melt-quenched amorphous InGaZnO4 (quench rate 270 K/ps), O atom (bonded to 1 In and 2 Ga at 1.93 to 2.08 Å), defect-free, quenched sample 3; HSE06 on r2SCAN geometries (remark: such values missed their lab check; a learned potential made the glass; the sign means little, as η is near 1); quadrupole coupling C_Q of ¹⁷O -4.30 MHz